Task: estimate the r2SCAN+U result for Pu3ScRb2O12 [C2/m, No. 12].
Answer: number of 5f electrons per plutonium atom in filled states 4.7, occupied Pu 5f band centre relative to the VBM -2.03 eV, number of 2p electrons per oxygen atom in filled states 4.5 and occupied O 2p band centre relative to the VBM -2.62 eV

Q: What does r2SCAN shifted to the HSE06 gap give for Ga4Ca3O9 [Cmm2, No. 35]?
A: The a-axis refractive index at 589 nm is 1.78, the refractive index n along [010] at λ = 589 nm is 1.79 and the refractive index at 589 nm for light polarized along c is 1.82.

Task: estimate the r2SCAN+rVV10 result for K2Ba2O3 [C2/m].
Answer: mean K Bader volume 22.0 Å³, mean Ba Bader volume 28.7 Å³ and mean O Bader volume 19.6 Å³

Q: What does DFT (r2SCAN) give for Al2ZnV [I-4m2, No. 119]?
A: The V local moment is 1.04 Bohr magnetons.